## Ba2CaS3 in P-3m1, point defect P_S (next to 3 Ba and 3 Ca), 1 out of 12
HSE06 hybrid DFT results
remark: doubtful
calculated widest DOS gap near the Fermi level EF: 1.254 eV

## LaAg2Al2 in P4/nmm, point defect V_Ag^{0} (5-fold site), 40-atom supercell, elemental reference states
DFT (PBEsol) results
formation energy: 1.24 eV

## Sn2Ge6Se6TeS in Imm2
r2SCAN meta-GGA results
mean atomic volume: 24.5 A^3/atom

## CaIn2Ge2 in P-3m1, point defect Na_Ca, 1 out of 6
DFT (PBEsol) results
substitutional energy: 1.42 eV